DFT results

rev-vdW-DF2 predicts that CaIrO<sub>8</sub>Ti<sub>2</sub> (space group Cmmm) has a density of electronic states g(E) within roughly 0.4 eV on either side of the Fermi level of 0.416 states/eV per atom.
HSE06 gives a neutral Mg interstitial in Mg2Cd5ZnS8 (space group Cm) (32-atom cell) a theoretical max. energy gap near E<sub>F</sub> of 1.422 eV and a theoretical energy separation between the highest filled and lowest empty states of 1.422 eV.
r2SCAN+D3(BJ) gives an ultrathin sheet of Ga<sub>2</sub>I<sub>6</sub>Sn (space group R3) (4L) an electron affinity (EA) of 3.57 eV.
PBEsol predicts that NbNi<sub>2</sub> (space group Cmcm) has an incompressibility of 217 GPa.
HSE06 gives MgCuIn4 (space group I4/mcm) a density of electronic states g(E) within roughly 0.4 eV on either side of the Fermi level of 0.257 states/eV per atom.
PBEsol predicts that Mn4CuAl5 (space group P4/mmm) has a c<sub>13</sub> of 117.2 GPa, a c<sub>33</sub> of 154.1 GPa, a c<sub>44</sub> of 126.1 GPa, a largest atomic spin magnetic moment of 2.268 μ_B, an isotropic Poisson ratio (VRH) of 0.258 and a longitudinal sound velocity v<sub>l</sub> (polycrystalline) of 6.822 km s⁻¹.
HSE06 predicts that As substituting for S (next to 2 Ca and 4 Sn) in CaSn3S4 (space group Cmmm) (1 in 16) has a theoretical energy separation between the highest filled and lowest empty states of 0.000 eV.
r2SCAN predicts that a neutral nickel-site vacancy (V<sub>Ni</sub>) (site 1 of 4) in Fe<sub>2</sub>Ni<sub>9</sub>Zn (space group P4/mmm) (simulation box of 48 atoms) has a density of electronic states g(E) within roughly 0.4 eV on either side of the Fermi level of 0.614 states/eV per atom, a near-E<sub>F</sub> spin polarization of -50.61 %, a cell spin magnetic moment of 45.73 μ_B and a largest atomic spin magnetic moment of 3.157 μ_B.
PBEsol gives a (11-20) slab of BiCl<sub>6</sub>Li<sub>2</sub>Rb (space group R-3) (film 13.1 angstroms in thickness) (remark: doubtful: the cells may differ in a second way, such as a distortion that only some of them made, so their differences needn't come from the stated change) an E<sub>vac</sub> − E<sub>VBM</sub> of 6.84 eV.
HSE06 gives H substituting for O (site 3 of 4) in SrLaTi2O6 (space group Pmn21) (1 in 24) (remark: doubtful: it includes the strain energy of another functional's geometry) an energy of substitution of 5.44 eV.
In experiments on GeTe (R3m), the work function is 4.8 eV (2e+20 carriers per cm³, p-type, from Al-Al2O3-GeTe junction, tunnelling). vdW-DF-C09 predicts that an ultrathin sheet of GeTe (space group P3m1) (3L) (remark: doubtful) has a work function φ of 4.67 eV.
HSE06 predicts that a (10-10) slab of Ga<sub>3</sub>PtSn<sub>2</sub>Y<sub>3</sub> (space group P-62m) (film 6.3 angstroms in thickness) (remark: doubtful: it includes the strain energy of another functional's geometry) has a specific surface energy of 0.85 J m⁻².